Relaxed structures from a DFT study of the reaction O-H* + InCp → O-In* + CpH (first ligand exchange) on hydroxylated rutile SnO2(110), with 4.7 terminal OH and 4.7 bridging OH per nm²

They can include metastable forms and reference structures, such as a clean host or a free molecule. Learned potentials proposed many of the starting structures, and made any amorphous part.

A slab (H23InO108Sn48), relaxed in r2SCAN+rVV10 with the first 90 atoms held:
180
Lattice="11.7086 0 0 4.0184 10.9974 0 0 0 32.5" pbc="T T F"
H 0.828 0.143 6.003
H 3.453 1.976 6.006
H 6.062 3.806 6
H 8.692 5.643 6.003
H 11.317 7.475 6.007
H 13.927 9.304 6.001
O 2.922 1.295 6.444
O 5.537 3.125 6.444
O 8.164 4.962 6.444
O 10.786 6.794 6.445
O 13.402 8.622 6.445
O 4.319 10.459 6.444
H 6.565 1.755 6.693
H 9.187 3.588 6.692
H 11.807 5.422 6.694
H 2.718 7.256 6.695
H 5.341 9.089 6.694
H 7.963 10.921 6.693
O 7.095 1.01 7.107
O 9.716 2.843 7.107
O 12.337 4.676 7.109
O 3.249 6.51 7.108
O 5.871 8.343 7.108
O 8.492 10.176 7.108
O 9.669 0.12 8.24
O 12.29 1.953 8.241
O 3.202 3.786 8.242
O 5.824 5.618 8.24
O 8.445 7.452 8.241
O 11.066 9.284 8.242
Sn 2.659 1.777 8.392
Sn 5.279 3.61 8.392
Sn 7.901 5.443 8.391
Sn 10.522 7.275 8.392
Sn 13.143 9.109 8.392
Sn 4.056 10.942 8.392
Sn 8.5 1.793 8.464
Sn 11.122 3.626 8.466
Sn 2.034 5.459 8.466
Sn 4.655 7.292 8.465
Sn 7.277 9.125 8.466
Sn 9.898 10.958 8.466
O 4.719 1.633 8.638
O 7.339 3.466 8.635
O 9.961 5.299 8.638
O 12.582 7.132 8.638
O 3.494 8.965 8.635
O 6.116 10.798 8.637
O 7.262 0.776 9.745
O 9.883 2.609 9.745
O 12.504 4.442 9.746
O 3.417 6.274 9.746
O 6.038 8.107 9.745
O 8.659 9.94 9.746
O 11.658 0.071 10.449
O 5.192 3.738 10.449
O 7.813 5.57 10.449
O 2.571 1.904 10.45
O 10.434 7.403 10.45
O 13.056 9.236 10.45
Sn 1.314 0.911 11.747
O 5.114 1.058 11.712
Sn 3.936 2.744 11.747
O 7.735 2.891 11.712
Sn 6.556 4.577 11.747
O 10.356 4.724 11.713
Sn 9.178 6.41 11.747
O 12.977 6.557 11.713
Sn 11.799 8.243 11.747
O 3.89 8.39 11.713
Sn 14.42 10.076 11.748
O 6.511 10.223 11.714
Sn 7.173 0.904 11.802
Sn 9.794 2.737 11.802
Sn 12.415 4.57 11.802
Sn 3.328 6.403 11.802
Sn 5.949 8.236 11.802
Sn 8.57 10.069 11.802
O 9.226 0.759 11.857
O 11.847 2.592 11.857
O 2.76 4.425 11.858
O 5.381 6.258 11.858
O 8.002 8.091 11.858
O 10.623 9.924 11.857
O 2.657 1.782 13.054
O 5.278 3.615 13.054
O 7.899 5.448 13.054
O 10.52 7.28 13.054
O 13.141 9.114 13.054
O 4.054 10.947 13.054
O 7.119 0.982 13.847
O 9.738 2.815 13.848
O 12.357 4.647 13.845
O 3.277 6.466 13.842
O 5.909 8.304 13.845
O 8.529 10.136 13.847
O 9.638 0.167 15.03
O 12.262 2.004 15.027
O 5.795 5.663 15.041
O 8.419 7.496 15.049
Sn 11.695 0.022 15.1
Sn 2.6 1.845 15.114
Sn 5.225 3.683 15.097
O 3.169 3.826 15.055
Sn 7.85 5.518 15.099
Sn 13.704 5.508 15.142
Sn 4.622 7.346 15.13
Sn 10.475 7.352 15.099
Sn 13.1 9.19 15.113
O 11.047 9.33 15.06
Sn 5.847 0.015 15.153
O 4.661 1.699 15.2
Sn 8.467 1.847 15.157
O 7.284 3.534 15.198
Sn 11.084 3.677 15.155
O 9.907 5.367 15.196
O 12.536 7.201 15.201
O 3.446 9.023 15.173
Sn 7.247 9.179 15.152
O 6.068 10.856 15.171
O 7.207 0.856 16.45
O 12.443 4.536 16.45
O 3.378 6.343 16.434
O 5.982 8.169 16.448
O 8.613 10.009 16.45
O 9.828 2.694 16.457
O 11.616 0.135 17.125
O 2.487 1.947 17.177
O 5.127 3.824 17.155
O 7.75 5.657 17.159
O 10.391 7.474 17.158
O 13.051 9.317 17.182
O 5.062 1.122 18.256
O 7.684 2.959 18.261
O 10.3 4.797 18.293
O 12.937 6.63 18.297
O 3.841 8.416 18.314
O 6.483 10.279 18.272
Sn 3.882 2.777 18.419
Sn 6.527 4.611 18.422
Sn 9.144 6.465 18.44
Sn 11.776 8.311 18.421
Sn 1.238 0.929 18.508
Sn 7.121 0.983 18.507
Sn 9.749 2.804 18.522
Sn 12.36 4.644 18.505
Sn 3.274 6.461 18.464
Sn 5.896 8.333 18.488
Sn 8.527 10.141 18.506
Sn 14.432 10.161 18.497
O 2.73 4.464 18.631
O 10.601 9.97 18.648
O 9.176 0.815 18.656
O 11.816 2.662 18.665
O 7.973 8.128 18.672
O 5.361 6.29 18.777
O 2.694 1.758 19.813
O 5.293 3.582 19.791
O 7.916 5.412 19.805
O 10.555 7.262 19.792
O 13.143 9.096 19.819
O 4.094 10.882 19.763
H 3.222 1.023 20.233
H 5.821 2.829 20.203
H 8.452 4.66 20.211
H 11.085 6.528 20.212
H 13.641 8.392 20.283
O 6.831 1.467 20.455
O 9.455 3.306 20.464
O 12.178 5.151 20.466
O 3.061 6.736 20.505
O 5.7 8.542 20.518
O 8.313 10.623 20.463
H 5.106 9.317 20.61
H 2.379 6.111 20.814
H 6.28 0.789 20.874
H 8.932 2.619 20.902
H 11.695 4.464 20.946
H 7.84 9.919 20.927
In 5.187 6.521 21.537
